Simulation summary

| compound | system | method | remark | ΔBE(Mg 2p3/2) vs. the substrate peak [eV] |
|---|---|---|---|---|
| bare MgO(100) surface | surface Mg atom (bonded to 5 O, and to Cl of the adsorbate; 0.1 Å above the adsorbate-free surface's top heavy atom; one of 3 alike) beside intact adsorbed BCl3, adsorbed at an areal density of 0.71/nm² | HSE06 ΔSCF on r²SCAN+rVV10 geometries | its lab check passed, but had no case like this; a bond of the surface opens | 0.98 |